DFT results

Task: estimate the DFT-PBEsol result for a neutral phosphorus vacancy defect in Ba1 P2 S8 Ti1 (P-3, No. 147) (36-atom simulation cell) (remark: doubtful: the moment doesn't fit the electron count, so bands are partly filled on this k-mesh).
Answer: net spin moment of the cell 0.777 μB and largest spin moment on one atom 0.133 μB

Q: What does AM05 give for a neutral native chlorine interstitial in Cl6 Hg1 In1 Tl1 (P312, No. 149) (27-atom simulation cell)?
A: The net spin moment of the cell is 1 μB and the largest spin moment on one atom is 0.462 μB.

Q: What does r2SCAN-L give for Sn substituting for B in Be2H4BNO3F2 (R3) (1 in 4)?
A: The net spin moment of the cell is 1 μB and the largest spin moment on one atom is 0.417 μB.

Task: estimate the DFT-HSE06 result for Hf substituting for U in U2N3 (P-3m1) (1 in 12).
Answer: net spin moment of the cell 16 μB and largest spin moment on one atom 1.381 μB

Task: estimate the DFT-r2SCAN result for a neutral Cr vacancy in CrAg3S4 (I-42m) (32-atom cell) (remark: doubtful).
Answer: net spin moment of the cell 1.178 μB

Q: What does BEEF-vdW give for a neutral cobalt vacancy defect (site 2 of 2) in Co6 Nb1 W1 (P-6m2, No. 187) (24-atom simulation cell) (remark: doubtful)?
A: The net spin moment of the cell is 4.968 μB.

Task: estimate the DFT-HSE06 result for oxygen-site fluorine in a sheet of nickel dioxide (sublattice concentration 1/24).
Answer: net spin moment of the cell 1 μB

Task: estimate the DFT-PBEsol result for chromium-site manganese in Ca1 Cr1 H6 Na1 (F-43m, No. 216) (sublattice concentration 1/4).
Answer: net spin moment of the cell 11 μB and largest spin moment on one atom 2.097 μB

Q: What does HSE06+D3(BJ) give for sulfur-site aluminum (site 2 of 3) in zirconium trisulfide (P21/m, No. 11) (sublattice concentration 1/36) (remark: doubtful)?
A: The net spin moment of the cell is 0.000 μB and the largest spin moment on one atom is 0.090 μB.

Q: What does DFT-r2SCAN give for vanadium-site ruthenium in scandium vanadate (C2/c, No. 15) (sublattice concentration 1/4)?
A: The net spin moment of the cell is 0.999 μB and the largest spin moment on one atom is 0.635 μB.

Q: What does N12 give for lutetium-site zirconium in Lu2 Mo1 O6 (I-42m, No. 121) (sublattice concentration 1/8)?
A: The net spin moment of the cell is 1 μB and the largest spin moment on one atom is 0.586 μB.

Task: estimate the DFT-PBEsol result for a neutral native hydrogen interstitial in Cs3 H5 Mn1 (I4/mcm, No. 140) (36-atom simulation cell).
Answer: net spin moment of the cell 19 μB and largest spin moment on one atom 3.458 μB

Task: estimate the DFT-r2SCAN result for a neutral Li interstitial in PbRuTeO6 (P312) (27-atom cell).
Answer: net spin moment of the cell 5 μB and largest spin moment on one atom 1.111 μB

Q: What does DFT-r2SCAN give for a neutral barium vacancy defect in barium pentatitanate (P21/c, No. 14) (68-atom simulation cell) (remark: doubtful)?
A: The net spin moment of the cell is 2 μB.

Task: estimate the r2SCAN+D3(BJ)-ATM result for rubidium-site strontium (10-fold site) in Rb4 S1 Se1 (R-3m, No. 166) (sublattice concentration 1/16) (remark: doubtful: the moment doesn't fit the electron count, so bands are partly filled on this k-mesh).
Answer: net spin moment of the cell 0.750 μB and largest spin moment on one atom 0.067 μB

Q: What does r2SCAN+rVV10 give for chlorine-site selenium (site 1 of 2) in Cl5 Cs2 Nb1 O1 (I4mm, No. 107) (sublattice concentration 1/20)?
A: The net spin moment of the cell is 1 μB and the largest spin moment on one atom is 0.668 μB.

Task: estimate the mBJ result for nitrogen-site tellurium (3-fold site) in C1 N4 Si2 (Pc, No. 7) (sublattice concentration 1/16).
Answer: net spin moment of the cell 1 μB and largest spin moment on one atom 0.278 μB

Task: estimate the mTASK result for selenium-site arsenic (site 2 of 3) in Mo1 Se3 Te1 W1 (P-6m2, No. 187) (sublattice concentration 1/18) (remark: doubtful).
Answer: net spin moment of the cell 0.400 μB and largest spin moment on one atom 0.060 μB

Q: What does AM05+U give for tungsten-site cobalt in alpha-tungstic oxide (P4/ncc, No. 130) (sublattice concentration 1/8)?
A: The net spin moment of the cell is 3.001 μB and the largest spin moment on one atom is 0.939 μB.

Task: estimate the r2SCAN+D3(BJ) result for a neutral Ga vacancy (site 4 of 6) in InGa6Sb7 (Cm) (42-atom cell) (remark: doubtful: the moment doesn't fit the electron count, so bands are partly filled on this k-mesh).
Answer: net spin moment of the cell 0.800 μB and largest spin moment on one atom 0.142 μB

Task: estimate the r2SCAN+D3(BJ) result for a neutral aluminum vacancy defect (site 4 of 4) in Al1 N2 Sc1 (Pm, No. 6) (32-atom simulation cell).
Answer: net spin moment of the cell 3 μB and largest spin moment on one atom 0.593 μB

Q: What does mBEEF give for a neutral Cd vacancy (next to 4 Te) in Cd6STe5 (C222) (24-atom cell) (remark: doubtful: the moment doesn't fit the electron count, so bands are partly filled on this k-mesh)?
A: The net spin moment of the cell is 1.222 μB and the largest spin moment on one atom is 0.156 μB.

Task: estimate the r2SCAN+rVV10 result for zinc-site tantalum in wurtzite zinc(II) selenide (P63mc, No. 186) (12.5% Ta doping).
Answer: net spin moment of the cell 2.969 μB and largest spin moment on one atom 1.521 μB

Task: estimate the DFT-PBEsol result for zinc-site nickel (site 1 of 2) in Mg1 Se2 Zn1 (Cm, No. 8) (in-plane biaxial strain of +0.8%, (10-10) orientation (pseudocubic {211}), 1-in-8 substitution).
Answer: net spin moment of the cell 2 μB and largest spin moment on one atom 1.170 μB

Task: estimate the PBEsol+D3(BJ) result for germanium-site indium in Ba3 Ge1 O5 (P-43m, No. 215) (sublattice concentration 1/4).
Answer: net spin moment of the cell 0.999 μB and largest spin moment on one atom 0.191 μB

Q: What does DFT-r2SCAN give for titanium-site copper in geikielite (magnesium metatitanate) (sublattice concentration 1/14)?
A: The net spin moment of the cell is 1 μB and the largest spin moment on one atom is 0.555 μB.

Task: estimate the DFT-r2SCAN result for Ni substituting for Nb in rhombohedral KNbO3 (R3m) (25% Ni) (remark: doubtful).
Answer: net spin moment of the cell 1 μB

Q: What does PBEsol+SOC give for Bi1 Mg7 Te8 (P-4m2, No. 115) (large pair separation) (remark: doubtful)?
A: The net spin moment of the cell is 0.178 μB and the largest spin moment on one atom is 0.022 μB.

Q: What does DFT-PBEsol give for nickel-site cobalt in Mg1 Ni2 (Fd-3m, No. 227) (sublattice concentration 1/16) (remark: doubtful)?
A: The net spin moment of the cell is 2.005 μB.

Task: estimate the EV93 result for calcium-site bismuth in monocalcium aluminate (P21/m, No. 11) (sublattice concentration 1/4).
Answer: net spin moment of the cell 0.996 μB and largest spin moment on one atom 0.383 μB

Q: What does WC give for Zn substituting for B in Li2BF5 (Fddd) (1 in 4)?
A: The net spin moment of the cell is 1 μB and the largest spin moment on one atom is 0.225 μB.

Q: What does WC give for neutral calcium on the zirconium site in calcium hexafluorozirconate (Cmme, No. 67) (32-atom simulation cell)?
A: The net spin moment of the cell is 2 μB.